Computed values

M-phase (P21/c) HfO2 (-111) film with 3 layers of metal ions and vacuum on both sides, in-plane cell optimized, areas taken as A_0 (as cut), no surface passivation by r2SCAN+rVV10 (remark: not checked against measurements) => surface energy (mean of both faces) 1.5 J/m², energy relative to the bulk monoclinic (P21/c) phase 657.3 meV per cation, magnitude of the difference between its faces' vacuum levels 0.00 eV
free-standing ZrO2 slab (parent phase: non-polar orthorhombic Pbcn, orientation: (111), cation layers: 5), 4 adsorbed H2O per face per 48 Å² surface unit cell, indices based on a 5.0 × 5.6 × 5.2 Å unit cell by LDA on r2SCAN+rVV10 geometries (remark: the same calculation in r2SCAN+rVV10 missed its lab check; the Pbcn crystal isn't quite a minimum) => surface energy (mean of both faces, relative to the crystal and free H2O at 0 K) -0.6 J/m², energy change from the bare film (per H2O taken up, negative if favorable) -1.579 eV
a free-standing (112) film of 8 cation layers cut from tetragonal (P42/nmc) Hf0.5Zr0.5O2, indexed on a 3.6 × 3.6 × 5.2 Å cell, Hf and Zr in alternate planes, at -1.5% biaxial strain, bare by one-shot HSE06 on r2SCAN+rVV10 orbitals and geometries (remark: not checked against measurements) => surface energy (mean of both faces, relative to the equally strained crystal) 1.6 J/m², energy relative to the bulk monoclinic (P21/c) phase without strain 576.4 meV per cation, energy of the equally strained crystal that it was cut from relative to the bulk monoclinic (P21/c) phase without strain 139.3 meV per cation